ZrTa2C3 [No. 12] | GGA-PBEsol | density of states within about 0.4 eV of the Fermi energy: 0.285 states/eV per atom | energy relative to the C2/m ordering with 50% unlike pairs: -14.18 meV atom⁻¹
MnFe3 [No. 25] | PET-OMat-S (machine-learned potential) | incompressibility: 227 GPa
ordered Sn0.5Ge0.25Si0.25 [No. 6], [001] axis strained uniaxially by -2% | GGA-PBE | mean atomic volume: 28 Å³ per atom
K3FeF6 [No. 225] | mBJ (remark: doubtful) | directional harmonic mean hole mass ⟨1/mh*⟩⁻¹: 3.810 m_e
Mo2Pt3 [No. 164] | MACE-MPA-0 (machine-learned potential) (remark: without LO-TO splitting) | maximum zone-center phonon frequency (no LO-TO splitting): 193 cm-1
rutile (TiO2) | r²SCAN | calculated VBM–CBM gap: 2.2 eV [measured: band gap 3.1 eV (rutile, nominal reported gap)]
LaTiFe4Si4 [No. 12], [010] axis strained uniaxially by +1.5% | GGA-PBE | lattice parameter along the a axis: 10.15 Å | b: 3.990 Å | lattice parameter c: 7.809 Å | ρ: 5.910 g/cc | nearest-neighbor distance averaged over all atoms: 2.378 Å | shortest Si–neighbor distance in the first coordination shell: 2.196 Å
Ir2Ni2SiGe3 [Pm] | TPSS (remark: doubtful: the k-mesh, or the interpolation on it, may be too coarse) | density of states within about 0.2 eV of the Fermi energy: 0.311 states/eV per atom
Hg4SeTe3 [R-3m] | GGA-PBE | mean atomic volume: 28 Å³ per atom
GeSSe [No. 156] | optB88-vdW (remark: without LO-TO splitting) | maximum zone-center phonon frequency (no LO-TO splitting): 328 cm-1
ordered Hf0.75Zr0.25O2 [No. 121], -2.4% equibiaxial strain in (100) | GGA-PBE | lattice parameter c: 10.23 Å | ρ: 9.607 g/cc | nearest-neighbor distance averaged over all atoms: 2.065 Å | shortest O–neighbor distance in the first coordination shell: 2.062 Å | maximum distance from O to its first-shell neighbors: 2.078 Å | strain along the (100) plane normal: 0.949 %
normal spinel Mg2TiO4 [No. 227], at 5 GPa | rigid-ion Morse (force field) | mean atomic volume: 10 Å³ per atom
MnFe3Co2Ni2 [No. 69], (001) in-plane biaxial strain of +2%, no out-of-plane cell relaxation | LDA | net magnetization: 2.0 μB/atom
ScCoO3 [No. 194], at 3 GPa | GGA-PBEsol | ρ: 4.916 g/cc | nearest-neighbor distance averaged over all atoms: 1.913 Å | min. NN distance for Co: 1.861 Å
β-K2Hg3Ge2S8, [100] axis strained uniaxially by -3% | GGA-PBEsol | maximum distance from S to its first-shell neighbors: 2.459 Å | average transverse strain: 1.426 %
cubic RbCdCl3 [Pm-3m], on the lattice of CsCdCl3 | PW91 | shear modulus (VRH average): 12.47 GPa | Hill Young's modulus EH: 32.49 GPa | stiffness matrix element C11: 49.43 GPa | stiffness matrix element C12: 16.43 GPa | stiffness matrix element C44: 10.33 GPa
SrSc2TiO6 [No. 44] | rigid-ion Morse (force field) | lowest q = 0 optical phonon frequency ν_opt (minus sign if imaginary): 130.2 cm-1
Sb2S3 [No. 166], (0001) in-plane biaxial strain of +1.5%, no out-of-plane cell relaxation | HSE | calculated direct band gap: 0.618 eV [measured: unstrained Sb2S3 (Pnma): smallest direct gap 1.72 eV (single crystal, direct, optical absorption)]
Ge2InSbTe5 [No. 156], [11-20] axis strained uniaxially by +0.5% | LDA | density of states within about 0.2 eV of the Fermi energy: 0.322 states/eV per atom
rock-salt AgCl, +0.8% equibiaxial strain in (111) | GFN1-xTB (tight binding) | electron band mass: 0.74 m_e [measured: unstrained AgCl (Fm-3m): electron mass 0.43 m_e (polaron mass, cyclotron resonance)]
TiNbRh4 [No. 216] | GGA-PBEsol | ΔEf: -0.3 eV/atom
rock-salt VO [Fm-3m] | GGA-PBE | N(EF): 1.095 states/eV per atom | average vF: 4.643 10⁵ m/s
Pt2Rh [P-3m1] | r²SCAN | density of states within about 0.2 eV of the Fermi energy: 1.835 states/eV per atom | average vF: 3.610 10⁵ m/s
CoNiSi2 [No. 4], [001] axis strained uniaxially by +2% | PET-MAD-S 1.6 (machine-learned potential) | mean atomic volume: 11 Å³ per atom